Computed values

With RPBE//rev-vdW-DF2, we obtain for AlBrCl₃ adsorbed on the Al-terminated (110) surface of γ-TiAl (remark: the same calculation in rev-vdW-DF2 missed its lab check) a formation energy (against Al(s), HBr(g), HCl(g) and H2(g)) of -4.80 eV.
Calculations on the bond scission of adsorbed CH₃CH₂CH₂CH₃ that gives CH₃CH₂CH₂CH₂* and H* on cobalt (0001) with r²SCAN+rVV10//rev-vdW-DF2 (remark: not checked against measurements) yield a reaction energy (each species adsorbed separately) of -0.23 eV.
With scalar-relativistic ωB97M-V, we obtain for a pair of neutral Cl and Sr atoms in vacuum (lowest electronic state found, relative to the separated-atom limit) (remark: not checked against measurements) an interaction energy (0.2 Å apart) of 11752.8 eV, an interaction energy (0.25 Å apart) of 7193.1 eV, an interaction energy (0.3 Å apart) of 4696.9 eV, an interaction energy (0.35 Å apart) of 3251.4 eV, an interaction energy (0.4 Å apart) of 2350.4 eV and an interaction energy (0.45 Å apart) of 1703.2 eV.
Calculations on an O atom (of a hydroxyl; neighbours In at 2.23 Å (which has 6 O), In at 2.32 Å (6 O), In at 2.33 Å (6 O); H at 0.970 Å; 0.97 Å from the defect) at interstitial H (charge +1; as a hydroxyl; nearest metals In at 2.5 Å, In at 2.6 Å, In at 2.7 Å, In at 2.8 Å and In at 3.0 Å) in amorphous In2O3 (1 eV broadening, energy scale calibrated to ZnO's measured peak) with LAK with a full core hole on r²SCAN geometries (remark: such values missed their lab check; a learned potential made the glass) yield an onset of the O K-edge absorption (where the cross-section reaches 0.25 Mb) of 533.37 eV, a centroid of the O K-edge absorption (over 528 to 548 eV) of 538.92 eV, a peak energy of the O K-edge absorption (1st of 3 peaks) of 535.4 eV, a peak energy of the O K-edge absorption (2nd of 3 peaks) of 540.5 eV and a peak energy of the O K-edge absorption (3rd of 3 peaks) of 545.1 eV.